DFT results

According to PBEsol on HSE06 geometries, Cu on Zn's site next to N on O's site in wurtzite ZnO (P63mc) (charge 0, spin 1, about C1 symmetry, nucleus: Zn with 3 O at 1.96 Å and 1 N at 2.06 Å, 3.16 Å from the atom with the most spin) (remark: the isotropic part lacks core polarization) has an isotropic ⁶⁷Zn hyperfine coupling a of 5.74 MHz and an axial ⁶⁷Zn hyperfine coupling b (A∥ = a + 2b) of 3.46 MHz.

At the r2SCAN on HSE06 geometries level, the Mg_Zn–F_i center in indium gallium zinc oxide (InGaZnO4) (P2/m) (Ga and Zn ordered in rows, charge 0, spin 1/2, about C1 symmetry, nucleus: Zn with 5 O at 1.96 to 2.08 Å, 2.08 Å from the atom with the most spin) (remark: a lower, rearranged state exists; the isotropic part lacks core polarization) shows an isotropic ⁶⁷Zn hyperfine coupling a of -22.9 MHz and an axial ⁶⁷Zn hyperfine coupling b (A∥ = a + 2b) of 1.99 MHz.